{"compound": "CH2C(CH2)N* → CH2CN* + CH2* reaction on nickel-terminated δ-Ni2Si(100) (axes b < a < c)", "method": "harmonic transition-state theory on rev-vdW-DF2", "remark": "this method missed its lab check on barriers", "base-10 logarithm of the forward reaction rate constant in s⁻¹ at 200 °C": -0.7, "base-10 logarithm of the forward reaction rate constant in s⁻¹ at 300 °C": 1.8, "base-10 logarithm of the forward reaction rate constant in s⁻¹ at 400 °C": 3.5, "log10(k_rev/s⁻¹) at 300 °C, per site at unit coverages": 4.3}
{"compound": "alpha-Al2O3", "system": "complex formed by a substitutional Si impurity at the Al site and an Al-site vacancy (Si_Al–V_Al), charge -1, spin 1/2, about C1 symmetry, nucleus: O with 3 Al at 1.87 to 1.99 Å, with the most spin", "method": "PBEsol on HSE06 geometries", "isotropic part of the ¹⁷O hyperfine tensor [MHz]": -25.5, "¹⁷O axial hyperfine parameter b with A∥ = a + 2b [MHz]": -85.4, "oxygen-17 quadrupole coupling constant (QCC) [MHz]": -7.78, "net unpaired spin inside the atomic Voronoi polyhedron [electrons]": 0.558}
{"compound": "low-density amorphous InGaZnO4 (4.75 g/cm³)", "system": "O atom (bonded to 1 In, 1 Ga and 2 Zn; 2.95 Å from the defect) at interstitial H (charge -1; as H on metal; nearest metals Ga at 1.7 Å, Zn at 1.8 Å, Ga at 3.1 Å, In at 3.4 Å and In at 3.5 Å)", "method": "HSE06 on r2SCAN geometries", "remark": "such values missed their lab check; a learned potential made the glass; usually not the lowest form at this charge", "C_Q(¹⁷O) [MHz]": 2.65}
{"compound": "wurtzite AlN with Mg on 16.7% of the cation sites and Ti on 16.7% of the cation sites", "system": "(0001) film at 0% biaxial strain, one quasi-random Al32Mg8Ti8N48 cell", "method": "DFT (PBEsol)", "remark": "the same calculation in r2SCAN+rVV10 missed its lab check", "piezoelectric coupling coefficient kt^2 [%]": 13.0}
{"compound": "cubic Al2Pt", "space_group": "Fm-3m", "system": "bound O–vacancy pair, with the vacancy on the Pt site,", "method": "PBEsol on rescaled r2SCAN geometries", "remark": "not checked against measurements; a lower, broken-up form of the interstitial isn't counted", "log10 of the vacancy concentration per host atom required to trap 50% of the O at 100 °C": -31.6, "log10 of the vacancy concentration per host atom required to trap 50% of the O at 400 °C": -17.8, "log10 of the vacancy concentration per host atom required to trap 50% of the O at 800 °C": -11.4}
{"compound": "an O vacancy with added S near the interface of amorphous SiO2 on amorphous InGaZnO4 (model 2)", "system": "1.2 Å into the amorphous InGaZnO4 from interface 1", "method": "hybrid DFT (HSE06)", "remark": "one site in one model; a metastable level; the glass itself may hold the carrier; includes a wider rearrangement of the stack; this method missed its lab check", "thermodynamic charge-state transition energy (+1/0) measured from the valence band top of amorphous InGaZnO4 [eV]": 0.64}
{"compound": "Σ5 (001) twist grain boundary in rock-salt MgO", "method": "DFT (PBEsol)", "remark": "not checked against measurements", "γGB [J m-2]": 1.717}
{"compound": "reaction Ti(C6H6)2* → Ti(C6H6)* + C6H6* on Si-terminated C54-TiSi2(111) precovered with 17.6 Si per nm²", "system": "cell cross-section 1.82 nm^2", "method": "rev-vdW-DF2", "remark": "this method missed its lab check on clean surfaces' barriers; the layer is metastable; DFT didn't follow the whole path; the clean surface's cell may differ in width; the clean surface's value is doubtful", "ΔΔE_TS (covered − clean, each vs. gas phase) [eV]": -0.09}
{"compound": "hydroxylated monoclinic ZrO2(-111), with 4.5 bridging OH per nm²", "system": "C atom (bonded to 3 H and C; one of 2 alike) of intact adsorbed acetylacetone (enol), coverage 0.75 per nm²", "method": "r2SCAN ΔSCF on r2SCAN+rVV10 geometries", "remark": "its lab check passed, but had no case like this; at best metastable, as a reacted form is lower; a bond of the surface opens", "EB(C 1s) (adsorbate-free surface E_vac = 0, calibrated to one experimental line) [eV]": 289.75}
{"compound": "nitrogen substituting for oxygen in amorphous indium gallium zinc oxide (In:Ga:Zn = 2:2:1)", "system": "O site originally coordinated by Ga (1.93 Å), two In (2.09 and 2.15 Å) and Zn (2.15 Å)", "method": "HISS", "remark": "a learned potential made the glass; not checked against measurements, and a related check on crystals missed; a single hole may be bound too weakly; one site in one model", "effective Hubbard correlation energy U of the defect [eV]": 0.18}
{"compound": "the aqueous cleavage of the Zn-O bond of Zn(OH)(H2O)2-OGa(OH)2(H2O) (a cluster model of an oxide of In, Ga, Zn or Sn, such as IGZO or ITO) by HF with H3O⁺", "system": "3 further explicit waters, etchant at 1 mol/L, its parts already together, a path on which the metal first binds the new group", "method": "PBE0-D3(BJ)/SMD//B3LYP-D4", "remark": "this method missed its lab check; the change with temperature is unreliable; the metal has fewer neighbors than in many solids, so may react far more easily than its film; the metal may hold too few waters; ωB97M-V's barriers on metals are below measured ones; forms with a further bridge, which can be much lower, were left out", "base-10 logarithm of the per-bond Eyring rate in s⁻¹ at 80 °C and a pre-associated etchant concentration of 1 mol L⁻¹": 9.2}
{"compound": "CHCCCHCHC* → CCHCHCCC* + H* on Al/Ir-terminated IrAl(110)", "method": "rev-vdW-DF2", "C-H bond length in the transition state (breaking bond) [angstrom]": 1.45, "abs(ν_imag) at the TS, rigid slab [cm^-1]": 987, "net Bader charge on the adsorbate in the activated complex [e]": -1.93, "zero-point energy correction to the forward activation energy [eV]": -0.13}